Q: What does HSE03 give for monoclinic HfZr2S3Se3 [Cm, #8] (+0.8% equibiaxial strain in (001))?
A: The calculated Eg is 1.3 eV.